Calculated properties

- clean α-Al2O3(0001), surface Al atom (bonded to 3 O, and to Cl of the adsorbate; 0.3 Å above the adsorbate-free surface's top heavy atom) beside intact adsorbed SiMe3Cl, adsorbed at an areal density of 0.73/nm²: PBEsol ΔSCF on r2SCAN+rVV10 geometries (remark: its lab check passed, but had no case like this; its calibration, in a metal, may not carry over; at best metastable, as a reacted form is lower) binding energy E_b of the aluminum 2p3/2 level with respect to the vacuum level of the surface without adsorbates (calibrated to one measured line) 78.53 eV